Computed values

| Formula | Space group | Theory | Remark | E_f [eV/atom] |
|---|---|---|---|---|
| Cs6O2ClBr | Cmmm | WC | doubtful: it includes the strain energy of another functional's geometry | -1.40 |